Computed values

When the (11-20) surface of TiMoC (P3m1) (7.5 Å film) is calculated with PBEsol, the DOS near EF (about ±0.2 eV) is 0.762 states/eV per atom.
When the (110) face of half-Heusler MnPtSb (6.6 Å slab) is calculated with LDA (remark: doubtful), the DOS near EF (about ±0.2 eV) is 0.332 states/eV per atom and the degree of spin polarisation around EF is 36.99 %.